Within PBE0, selenium at the chlorine position (next to 6 K) in K$_{2}$NaCl$_{3}$ in P-3m1 (+1.5% biaxial strain in the (0001) plane (cubic {111}), 8.33% Se substitution) is found to have a theoretical width of the largest electronic gap close to E$_{F}$ of 4.128 eV, a theoretical energy of the lowest unoccupied state relative to the highest occupied state of 0.000 eV, a total spin magnetic moment of the cell of 1 μ_B and a largest local spin magnetic moment μ$_{spin}$ of 0.537 μ_B.